Calculated properties

Calculations on W(NtBu)2(NMe2)2 adsorbed on a free monolayer of MoS2, with one top S in 16 missing (coverage 0.72 per nm², intact) with r2SCAN+rVV10 (remark: the gap nearly closes, so it's sensitive to the cell and method) yield a minimum nonbonded H(ads)···S(surf) distance of 2.87 Å.